First-principles data

Calculations on TiZn2Sb (P4/mmm) with DFT (r2SCAN) (remark: doubtful) yield a mean Fermi velocity of 4.761 10⁵ m/s.

Calculations on ScAl4P5 (I-4) with GFN1-xTB (tight binding) (remark: without LO-TO splitting) yield a highest zone-center phonon frequency of 399 cm-1.

With GFN1-xTB (tight binding), we obtain for TiPt2S2Se4 (P3m1) (remark: doubtful: it relaxed to a cell whose proportions differ from the given one's by over 8%) a density of states within about 0.2 eV of the Fermi level of 1.161 states/eV per atom.

Calculations on Sc2ZrZn (P4mm) with DFT (r2SCAN) yield a resistivity times mean free path, ρλ (in the basal plane) of 17.30 10⁻¹⁶ Ω m² and a resistivity times mean free path, ρλ (along c) of 31.45 10⁻¹⁶ Ω m².

Calculations on 2H-molybdenum ditelluride (+4.5% [1-100]/[0001] shear strain) with r²SCAN+rVV10 yield a lowest optical phonon at the zone centre (negative if imaginary) of 18.90 cm⁻¹.

With DFT (PBEsol), we obtain for Ti4S3O3 (C2) a density of 4.003 g/cm³, a mean distance to the nearest neighbour of 2.127 Å, a lattice constant a of 5.299 Å, a lattice constant b of 10.23 Å, a lattice constant c of 5.304 Å and a β of the conventional cell of 104.5 °.

Calculations on HfSn2S4Se2 (Cm) (under biaxial strain of +2.4% in the (001) plane) with rVV10 yield an energy relative to the unstrained cell of 9.960 meV/atom and a mean in-plane stress, positive in tension of 2.581 GPa.

With AM05, we obtain for AcAg2BSeS3 (P1) (remark: doubtful: it includes the strain energy of another functional's geometry) a formation energy of -0.8 eV/atom.

With DFT (r2SCAN), we obtain for LuScAu2O6 (P2/m) (under biaxial strain of +4.5% in the (100) plane) a longest distance from O to its first shell of neighbours of 2.211 Å and a strain normal to the (100) plane of -2.310 %.

Calculations on TaVCSe2 (P3m1) (constrained to the TaNbCSe2 lattice) with r²SCAN+D3(BJ) yield a density of states within about 0.2 eV of the Fermi level of 0.270 states/eV per atom.

Calculations on TiSiN2O (Cc) with DFT (PBEsol) yield a shear modulus (Hill average) of 44.19 GPa, a Young's modulus (Hill average) of 116.6 GPa, a Poisson's ratio (Hill average) of 0.319, a longitudinal speed of sound in a polycrystal of 7.675 km/s and a transverse speed of sound in a polycrystal of 3.957 km/s.

With mBEEF, we obtain for TaRh2Al3 (P4/mmm) a density of states within about 0.4 eV of the Fermi level of 0.327 states/eV per atom.

With DFT (r2SCAN), we obtain for Tl2PtBr5F (I4mm) a lowest optical phonon at the zone centre (negative if imaginary) of -29.89 cm⁻¹, a mean electronic relative permittivity of 4.525 and a long-wavelength refractive index (mean over directions) of 2.127.

With DFT (PBEsol), we obtain for In6Al2P5As3 (Cm) a lowest optical phonon at the zone centre (negative if imaginary) of 44.09 cm⁻¹.

Calculations on Ti6HfNb2In3 (Cmmm) (+1.2% biaxial strain in the (001) plane) with DFT (r2SCAN) yield a volume of 19 Å³/atom.

With rev-vdW-DF2, we obtain for GaAl2As2Bi (Cm) (constrained to the GaAl2As2Sb lattice) (remark: doubtful: the gap is so narrow that the bands may be crossed or inverted) a calculated band gap of 0.1 eV.